Crystal & System & Method & Remark & Result \\
\hline
the aqueous cleavage of the Zr-O bond of Zr(OH)3-OZr(OH)3 (a cluster model of ZrO2) by acid hydrolysis with H3O⁺ & no further explicit waters, etchant at 1 mol/L, hydrolysis & PBE0-D3(BJ)/SMD//B3LYP-D4 & this method missed its lab check; the metal has fewer neighbors than in many solids, so may react far more easily than its film; the metal may hold too few waters; with so few waters the barrier may be far off; ωB97M-V's barriers on metals are below measured ones; forms with a further bridge, which can be much lower, were left out & activation free energy at 25 °C (largest rise from the reactants or any earlier minimum) 55.6 kJ/mol; log10 of the reaction rate per bond in 1/s from the Eyring equation at 25 °C with 1 M etchant 3.1 \\
Si–N bond cleavage in Si(NH$_2$)$_2$(OH)-N(SiH$_3$)$_2$ (a silicon nitride cluster model) by OH⁻ with N(CH$_3$)$_4$⁺ in aqueous solution & reactants plus 3 explicit H2O, preformed etchant complex conc. 1 M, associative mechanism & r2SCAN-D4/SMD//B3LYP-D4 & this method missed its lab check; ωB97M-V's Si-N barriers are far below those from measured etch rates & activation free energy at 25 °C (largest rise from the reactants or any earlier minimum) 61.7 kJ/mol; base-10 logarithm of the per-bond Eyring rate in s⁻¹ at 25 °C and a pre-associated etchant concentration of 1 mol L⁻¹ 2.0 \\
Si–Si bond cleavage by water in the Si cluster model SiH$_2$(SiH$_3$)-SiH$_3$ in the aqueous phase & microsolvated by 2 additional waters, in pure water, direct adduct-free channel & DLPNO-CCSD(T)/CBS//B3LYP-D4 plus ωB97M-V/SMD solvation & this method missed its lab check & activation free energy at 25 °C (largest rise from the reactants or any earlier minimum) 168.1 kJ/mol; log10 of the per-bond transition state theory rate in s⁻¹ at 25 °C in pure H2O -16.7 \\
the aqueous cleavage of the Si-O bond of Si(OSiH3)(OH)2-OSiH3 (a cluster model of SiO2) by F⁻ & 4 further explicit waters, etchant at 1 mol/L, associative path & ωB97M-V/C-PCM//B3LYP-D4 & this method missed its lab check & activation free energy at 25 °C (largest rise from the reactants or any earlier minimum) 55.1 kJ/mol; log10 of the reaction rate per bond in 1/s from the Eyring equation at 25 °C with 1 M etchant 3.1 \\
Ge-Ge oxidation in Ge(GeH$_3$)(SiH$_3$)(OH)-GeH$_3$ (SiGe model cluster) by H$_2$O$_2$(aq) & 3 additional explicit water molecules, 1 M etchant, stepwise oxidation, alternative to the lowest pathway found & r2SCAN-D4/SMD//B3LYP-D4 & this method missed its lab check; ωB97M-V's barriers for Ge and SiGe are far above those from measured etch rates & activation free energy at 25 °C (largest rise from the reactants or any earlier minimum) 104.0 kJ/mol \\
aqueous cleavage of the Si-O bond of Si(CH=CH2)(CH3)2-OSiH3 (a cluster model of a silylated oxide or low-k film) by H3PO4 & microsolvated by 3 additional H2O, c(etchant) = 1 mol/L, direct path without an adduct & ωB97M-V/SMD//B3LYP-D4 & this method missed its lab check & activation free energy at 25 °C (largest rise from the reactants or any earlier minimum) 96.6 kJ/mol; log10 of the reaction rate per bond in 1/s from the Eyring equation at 25 °C with 1 M etchant -4.1; log10 of the dilute-limit bimolecular TST rate constant per bond in M⁻¹ s⁻¹ at 25 °C -4.1 \\
the aqueous cleavage of the Si-N bond of Si(NH2)3-NHSi(CH3)3 (a cluster model of SiCN) by water (helped by H3PO4) & 3 further explicit waters, etchant at 1 mol/L, associative path & ωB97M-V/SMD//B3LYP-D4 & this method missed its lab check; probably overstates the barrier, as another protonated group would leave first; another of the molecules may react from a side branch more easily; rough, as its top isn't a saddle; ωB97M-V's Si-N barriers are far below those from measured etch rates & overall free-energy barrier ΔG‡ (25 °C, largest climb from the reactants or any earlier minimum, even an off-pathway one) 40.5 kJ/mol; log10 of the reaction rate per bond in 1/s from the Eyring equation at 25 °C with 1 M etchant 5.7 \\
aqueous cleavage of the Si-Si bond of SiF3-SiH2BH3⁻ (a cluster model of boron-doped silicon) by F⁻ & 3 additional explicit waters, etchant concentration 1 mol/L, associative mechanism, alternative to the lowest-energy path located & ωB97M-V/C-PCM//B3LYP-D4 & this method missed its lab check; rough, as a constrained structure stands in for a saddle; continuum solvation is poor at so high a charge & activation free energy at 25 °C (largest rise from the reactants or any earlier minimum) 143.9 kJ/mol \\
aqueous oxidation of the Si-H bond of Si-H at a corner of a ten-atom cage cut from silicon and capped with H, as on a (111) face (a cluster model of silicon) by H2O2 with F⁻ & 3 extra explicit H2O, preassociated etchant at 1 mol/L, multistep oxidation & ωB97M-V/SMD//B3LYP-D4 & this method missed its lab check & activation free energy at 25 °C (largest rise from the reactants or any earlier minimum) 132.1 kJ/mol; base-10 logarithm of the per-bond Eyring rate in s⁻¹ at 25 °C and a pre-associated etchant concentration of 1 mol L⁻¹ -10.4 \\
Si–Si bond rupture in aqueous medium with OH⁻ as the etching species (silicon represented by the cluster Si(SiH$_3$)F$_2$–SiH$_3$) & 2 additional explicit waters, etchant concentration 1 mol/L, associative mechanism, alternative to the lowest-energy path located & ωB97M-V/C-PCM//B3LYP-D4 & this method missed its lab check; rough, as a constrained structure stands in for a saddle & activation free energy at 25 °C (largest rise from the reactants or any earlier minimum) 40.5 kJ/mol \\
aqueous Si–H hydrolysis on silicon with NH$_3$ as promoter (cluster model: Si(SiH$_3$)$_2$(OH)-H) & 3 additional explicit waters, etchant concentration 1 mol/L, associative mechanism, alternative to the lowest-energy path located & ωB97M-V/C-PCM//B3LYP-D4 & this method missed its lab check & activation free energy at 25 °C (largest rise from the reactants or any earlier minimum) 76.5 kJ/mol \\
aqueous-phase scission of the indium–oxygen bond in In(OH)$_2$(H$_2$O)-OIn(OH)$_2$(H$_2$O) (a molecular model for In$_2$O$_3$) by NH$_3$ & pathway other than the lowest located, new ligand first coordinates at the metal center, 3 additional waters treated explicitly, 1 molar etchant & LC-ωPBE-D3(BJ)/SMD//B3LYP-D4 & this method missed its lab check; the metal has fewer neighbors than in many solids, so may react far more easily than its film; the metal may hold too few waters; ωB97M-V's barriers on metals are below measured ones; forms with a further bridge, which can be much lower, were left out & activation free energy at 25 °C (largest rise from the reactants or any earlier minimum) 46.0 kJ/mol \\
aqueous Si–N bond cleavage in Si(NH$_2$)$_2$(OH)-NH$_2$ (Si3N4 cluster model) by H2O with the assistance of NH$_3$ & 3 additional explicit waters, etchant concentration 1 mol/L, associative mechanism, alternative to the lowest-energy path located & ωB97M-V/SMD//B3LYP-D4 & this method missed its lab check; ωB97M-V's Si-N barriers are far below those from measured etch rates & activation free energy at 25 °C (largest rise from the reactants or any earlier minimum) 61.2 kJ/mol \\
aqueous oxidation of the Si-H bond of Si(OH)$_3$-H by H$_2$O$_2$ with F⁻ & 3 extra explicit H2O, preassociated etchant at 1 mol/L, multistep oxidation & LC-ωPBE-D3(BJ)/SMD//B3LYP-D4 & this method missed its lab check & activation free energy at 25 °C (largest rise from the reactants or any earlier minimum) 122.6 kJ/mol; base-10 logarithm of the per-bond Eyring rate in s⁻¹ at 25 °C and a pre-associated etchant concentration of 1 mol L⁻¹ -8.7 \\
Si–H bond cleavage in Si(OH)$_3$-H by NH$_2$O⁻ in aqueous solution & 3 additional explicit waters, etchant concentration 1 mol/L, associative mechanism, alternative to the lowest-energy path located & DLPNO-CCSD(T)/CBS//B3LYP-D4 plus ωB97M-V/SMD solvation & this method missed its lab check & activation free energy at 25 °C (largest rise from the reactants or any earlier minimum) 76.4 kJ/mol \\
the aqueous oxidation of the In-As bond of InCl2(H2O)-AsH2 (a cluster model of InAs) by Br2 & 3 further explicit waters, etchant at 1 mol/L, an alternative to the lowest path found, multistep oxidation & ωB97M-V/C-PCM//B3LYP-D4 & this method missed its lab check; rough, as a constrained structure stands in for a saddle; the metal has fewer neighbors than in many solids, so may react far more easily than its film; the metal may hold too few waters; ωB97M-V's barriers on metals are below measured ones & activation free energy at 25 °C (largest rise from the reactants or any earlier minimum) 17.4 kJ/mol \\